Computed values

Within r²SCAN, a (0001)-oriented surface of Ca6RhCu3Zn2As6 (#189) is found to have a surface energy of 1.05 J/m2. Within r²SCAN+rVV10, a (100)-oriented surface of Ag2ZnSiSe4 (#23) is found to have a surface energy of 0.21 J/m2. The (10-11) surface of RaTiO3 (P63/mmc) was studied in r²SCAN+rVV10 (remark: may be polar), where its surface energy equals 1.49 J/m2. Within r²SCAN, the (0001) surface of CsNdTe2 (R-3m) is found to have a surface energy of 0.34 J/m2. A (100)-oriented surface of MoO3 (molybdenum(VI) oxide) (#197) was studied in r²SCAN (remark: may be polar), where its surface energy equals 1.66 J/m2. Within r²SCAN, a (10-2)-oriented surface of PdIrO4 (#10) is found to have a surface energy of 1.33 J/m2. Within r²SCAN, a (21-30)-oriented surface of HfSe (#187) is found to have a surface energy of 1.66 J/m2. A (213)-oriented surface of KIn4 (#139) was studied in r²SCAN, where its surface energy equals 0.51 J/m2. Within r²SCAN, a (110)-oriented surface of Cu2SiSe3 (#9) is found to have a surface energy of 0.33 J/m2. A (111)-oriented surface of Li2MgCl4 (#227) was studied in r²SCAN+rVV10, where its surface energy equals 0.41 J/m2. Within r²SCAN, the (331) surface of Os2VAl (Fm-3m) is found to have a surface energy of 3.49 J/m2. A (0001)-oriented surface of Nb6Si2O11 (#164) was studied in r²SCAN, where its surface energy equals 1.27 J/m2. A (0001)-oriented surface of Ag2GaAl2C (#147) was studied in r²SCAN, where its surface energy equals 0.13 J/m2. The (11-1) surface of Cd30SnSe21S11 (Cm) was studied in r²SCAN, where its surface energy equals 0.40 J/m2. A (-113)-oriented surface of Bi2In3O5F5 (#2) was studied in r²SCAN, where its surface energy equals 0.57 J/m2. Within r²SCAN+rVV10, a (1-11)-oriented surface of ordered Sb2Se2.625S0.375 (#2) is found to have a surface energy of 0.26 J/m2.